Relaxed structures from a DFT study of these cases:
- Pt in place of one Si atom in the top plane of the Mo/Si-terminated tetragonal MoSi2(110) surface
- Pt in place of one Si atom 2.3 Å below the Mo/Si-terminated tetragonal MoSi2(110) surface
- Pt in place of one Si atom 4.5 Å below the Mo/Si-terminated tetragonal MoSi2(110) surface

They can include metastable forms, forms that only their symmetry keeps from distorting, and reference structures, such as a clean host or a free molecule. Many lattices were held, and may come from another functional. Learned potentials proposed many of the starting structures, and made any amorphous part.

A slab (18 Mo, 1 Pt and 35 Si atoms), relaxed in rev-vdW-DF2 with the first 18 atoms held:
54
Lattice="7.8727 0 0 -3.9298 6.8142 0 0 0 24.9" pbc="T T F"
Si -0.647 1.121 5.5
Mo 1.969 1.136 5.5
Si 4.585 1.15 5.5
Mo -1.965 3.407 5.5
Si 0.651 3.421 5.5
Si 3.292 3.393 5.5
Si -3.283 5.693 5.5
Si -0.642 5.664 5.5
Mo 1.974 5.678 5.5
Mo 0 0 7.773
Si 2.616 0.014 7.773
Si -1.318 2.286 7.773
Si 1.322 2.257 7.773
Mo 3.938 2.271 7.773
Si -2.612 4.529 7.773
Mo 0.004 4.543 7.773
Si 2.62 4.557 7.773
Si 1.327 6.8 7.773
Mo 1.969 1.137 10.036
Si 4.587 1.147 10.047
Mo -1.965 3.407 10.039
Si 0.653 3.419 10.047
Si 3.289 3.397 10.05
Si -3.281 5.689 10.049
Si -0.644 5.668 10.05
Mo 1.973 5.679 10.036
Si -0.648 1.124 10.052
Si 2.616 0.004 12.325
Si -1.315 2.28 12.333
Si 1.317 2.263 12.315
Mo 3.937 2.268 12.304
Si -2.614 4.533 12.325
Mo 0.008 4.543 12.304
Si 2.629 4.552 12.325
Mo -3.928 6.811 12.306
Si 1.325 6.807 12.315
Si -0.649 1.126 14.605
Mo 1.973 1.141 14.556
Si 4.584 1.143 14.602
Mo -1.959 3.398 14.552
Si 0.658 3.419 14.602
Si 3.295 3.401 14.606
Si -3.276 5.681 14.638
Si -0.651 5.666 14.606
Mo 1.967 5.678 14.556
Si 1.327 2.252 16.844
Mo 3.939 2.295 16.759
Mo -0.016 4.554 16.759
Mo -3.914 6.786 16.775
Si 1.329 6.793 16.844
Si 2.636 0.035 16.885
Si -1.315 2.28 16.872
Si 2.592 4.549 16.885
Pt -2.619 4.541 17.201

A slab (18 Mo, 1 Pt and 35 Si atoms), relaxed in rev-vdW-DF2 with the first 18 atoms held:
54
Lattice="7.8727 0 0 -3.9298 6.8142 0 0 0 24.9" pbc="T T F"
Si -0.647 1.121 5.5
Mo 1.969 1.136 5.5
Si 4.585 1.15 5.5
Mo -1.965 3.407 5.5
Si 0.651 3.421 5.5
Si 3.292 3.393 5.5
Si -3.283 5.693 5.5
Si -0.642 5.664 5.5
Mo 1.974 5.678 5.5
Mo 0 0 7.773
Si 2.616 0.014 7.773
Si -1.318 2.286 7.773
Si 1.322 2.257 7.773
Mo 3.938 2.271 7.773
Si -2.612 4.529 7.773
Mo 0.004 4.543 7.773
Si 2.62 4.557 7.773
Si 1.327 6.8 7.773
Mo 1.968 1.138 10.031
Mo -1.963 3.405 10.028
Si 0.655 3.414 10.038
Mo 1.974 5.676 10.028
Si -0.649 1.124 10.051
Si 4.588 1.145 10.059
Si 3.29 3.396 10.051
Si -3.28 5.688 10.059
Si -0.648 5.675 10.052
Si 1.31 2.278 12.318
Mo 3.944 2.272 12.3
Si 6.557 2.275 12.323
Si -2.601 4.532 12.336
Mo 0.005 4.541 12.268
Si 2.628 4.549 12.323
Si 1.319 6.793 12.336
Mo 3.939 6.81 12.3
Si -1.304 6.812 12.38
Mo 1.891 1.27 14.544
Si 4.54 1.099 14.606
Si 7.211 1.115 14.619
Mo 5.882 3.337 14.578
Si 3.305 3.402 14.619
Si 0.612 3.489 14.618
Si -3.216 5.706 14.606
Mo 2.047 5.665 14.578
Pt -0.706 5.774 14.715
Si 1.346 2.214 16.845
Mo 3.951 2.237 16.783
Mo -3.907 6.786 16.783
Si 6.538 2.239 16.882
Mo 0.065 4.436 16.899
Si -2.559 4.474 16.873
Si 2.668 4.547 16.882
Si 1.347 6.727 16.873
Si -1.304 6.81 16.862

A slab (18 Mo, 1 Pt and 35 Si atoms), relaxed in rev-vdW-DF2 with the first 18 atoms held:
54
Lattice="7.8727 0 0 -3.9298 6.8142 0 0 0 24.9" pbc="T T F"
Si -0.647 1.121 5.5
Mo 1.969 1.136 5.5
Si 4.585 1.15 5.5
Mo -1.965 3.407 5.5
Si 0.651 3.421 5.5
Si 3.292 3.393 5.5
Si -3.283 5.693 5.5
Si -0.642 5.664 5.5
Mo 1.974 5.678 5.5
Mo 0 0 7.773
Si 2.616 0.014 7.773
Si -1.318 2.286 7.773
Si 1.322 2.257 7.773
Mo 3.938 2.271 7.773
Si -2.612 4.529 7.773
Mo 0.004 4.543 7.773
Si 2.62 4.557 7.773
Si 1.327 6.8 7.773
Mo 1.967 1.14 10.03
Mo -1.968 3.411 10.03
Mo 1.981 5.665 9.975
Si 4.588 1.145 10.111
Si 7.216 1.116 10.07
Si 0.644 3.414 10.059
Si 3.278 3.417 10.055
Si -3.273 5.695 10.059
Si -0.633 5.67 10.07
Mo 0.08 0.018 12.331
Si 2.695 0.035 12.335
Pt 5.192 0.097 12.34
Si 6.497 2.227 12.335
Si 1.302 2.285 12.335
Mo 3.854 2.417 12.333
Mo -0.052 4.482 12.331
Si -2.626 4.56 12.335
Si 2.57 4.644 12.34
Mo 1.964 1.142 14.605
Si 7.226 1.106 14.623
Si 4.583 1.154 14.577
Mo -1.969 3.415 14.605
Si 0.644 3.419 14.634
Si 3.281 3.411 14.638
Si -3.278 5.697 14.634
Si -0.63 5.656 14.623
Mo 1.986 5.656 14.684
Mo 3.943 2.263 16.79
Mo 0.004 4.534 16.819
Mo -3.923 6.81 16.819
Si 2.609 0.019 16.862
Si 1.337 2.238 16.897
Si -1.32 2.293 16.862
Si 5.27 4.506 16.897
Si 2.622 4.553 16.942
Si 1.337 6.781 16.909
